First-principles data

ordered Zr$_{0.5}$Ti$_{0.5}$GeO$_{4}$ (space group Immm); PBEsol (remark: doubtful: the cell and its end members may not have kept one structure); energy of mixing from TiGeO4 and ZrGeO4 in the Cmmm structure 5.710 meV/atom